Simulation summary

crystal; space group; case; functional; remark; result
orthorhombic Ni2Si (dinickel silicide); Pnma; interstitial Fe diffusion, axes b < a < c; DFT-r2SCAN; -; "net atomic charge of Fe from Bader analysis, lowest-energy state 0.33 e; m_Fe, lowest-energy state 2.25 Bohr magnetons; defect-induced volume change upon relaxation, lowest-energy state 19.3 Å^3; shortest Fe-Si distance in the lowest-energy state 2.36 Å; shortest Fe-Ni distance in the lowest-energy state 2.61 Å"
free-standing (001) slab of monoclinic (P21/c) HfO2 with 6 cation layers; -; 2×1 cell, bare, doped with 1 Ti for Hf per 53 Å² cell, dopants in the outermost cation layer; r2SCAN+rVV10; "not checked against measurements; includes a lasting rearrangement of the host"; "solution energy with chemical potentials set by rutile TiO2 and m-HfO2 -0.574 eV per Ti; change in the vacuum level difference across the slab relative to the undoped slab (surface closer to the dopants minus surface farther away) 0.36 eV"
amorphous SiO2 with 4.1 OH per nm²; -; "W atom (in Cl4W; bonded to 4 Cl, and to 2 O of the surface) of the adsorbed product of the step O-H* + O-WCl5* → (O)2WCl4* + HCl (earlier: WCl6 binds at O-H and loses Cl as HCl), coverage 0.69 per nm²"; r2SCAN ΔSCF on r2SCAN+rVV10 geometries; "its lab check passed, but had no case like this; one small patch, and a learned potential made the glass; the surface is metastable, as it has a lower form; its calibration, in a metal, may not carry over; the product may have lower forms; less sure, as electrons probably drifted into a level that the hole pulls down; functionals disagree widely; less sure for a transition metal in a compound"; W 4f7/2 binding energy (referenced to the vacuum level of the adsorbate-free surface, calibrated to one measured line) 42.38 eV
aqueous AlCl2(H2O)-SbH2 + HCl reaction (Al–Sb cleavage, AlSb cluster model); -; 3 further explicit waters, etchant at 1 mol/L, its parts already together, direct path with no adduct; ωB97M-V/SMD//B3LYP-D4; "this method missed its lab check; includes the metal's uptake of water; the metal may hold too few waters"; "Gibbs free energy of association of the separated reactants into the reactant complex at 25 °C 5.6 kJ mol⁻¹; TS1 Gibbs energy minus the sum of the isolated reactant Gibbs energies (H transfer, T = 25 °C) 40.3 kJ mol⁻¹; free-energy change at 25 °C from the separated reactants to the intermediate with the bond unbroken and no new group besides water on the metal -71.1 kJ mol⁻¹; ΔG of TS2 relative to the separated reactants (Al–Cl formation and Al–Sb cleavage, 25 °C) -8.2 kJ mol⁻¹; free energy of the product complex with respect to the isolated reactants at 25 °C -89.1 kJ mol⁻¹"
cubic boron nitride; -; Ni_i, neutral; PBEsol (partly with r2SCAN force constants) + T-matrix; "not checked against measurements; rough, as a distortion around the defect is nearly unstable"; lowest resonance frequency in phonon scattering from the phase shifts, including broad resonances 3.0 THz
a-In-Zn-O (cation ratio In:Zn = 2:1); -; "In atom (bonded to 6 O; to 5 O without the defect; 2.53 Å from the defect) at an O vacancy holding two H (charge +2; as one H on metal and a hydroxyl; the missing O was bonded to 3 In and 1 Zn; nearest metals In at 2.1 Å, In at 2.1 Å, In at 2.6 Å, Zn at 2.9 Å and In at 3.2 Å)"; DFT-r2SCAN; "not checked against measurements; a learned potential made the glass; without the cell's charged background, about 0.2 eV higher per unit of positive charge; with the core hole its sign may differ"; "In 1s binding energy shift without final-state effects, relative to the In average in the defect-free film 0.17 eV; initial-state ΔBE(In 1s) vs. the same atom without the defect 0.43 eV"
ZnO(0001) (wurtzite, hydroxylated, 5.6 bridging OH/nm²); -; "C atom (in C3H9Si; bonded to 3 H and Si; one of 3 alike) of reacted SiHMe3 (split into C3H9Si (on O) and H (on Zn)), coverage 0.92 per nm²"; PBEsol ΔSCF on r2SCAN+rVV10 geometries; "its lab check passed, but had no case like this; the slab has an unscreened polarization field; the slab's own field lowers the top's lines by roughly 0.2 eV against the substrate's; other products may be lower"; C 1s binding energy (referenced to the vacuum level of the adsorbate-free surface, calibrated to one measured line) 287.35 eV
(CH3)2NNH2/Mo(110) with 2.3 EtCp nm⁻² preadsorbed; -; 1.75 nm² cell; r2SCAN+rVV10//rev-vdW-DF2; "the same calculation in rev-vdW-DF2 missed its lab check on clean surfaces; the clean surface's cell may differ in width"; change in adsorption energy relative to the clean surface (positive = weaker binding) 0.96 eV